Computed values

mBEEF gives a Cd dopant on a Mo site in TaMoN [P4/nmm, #129] (1-in-8 replacement) a density of electronic states g(E) within roughly 0.4 eV on either side of the Fermi level of 0.356 states/eV per atom.
r2SCAN gives KMgSbBr5Cl [P1, #1] a B0 of 15 GPa.
PBEsol predicts that Hf4GeC2Bi [P-6m2, #187] has a density of electronic states g(E) within roughly 0.2 eV on either side of the Fermi level of 0.415 states/eV per atom, a modulus of rigidity (Hill average) of 82.99 GPa, a Young's modulus (Voigt–Reuss–Hill average) of 209.4 GPa, an elastic stiffness constant C11 of 247.0 GPa, an elastic stiffness constant C12 of 84.60 GPa and an elastic stiffness constant C13 of 103.0 GPa.
N12 predicts that a (001) slab of NiSbTe [P2_13, #198] (film thickness 6.3 Å) has a work function of 4.2 eV.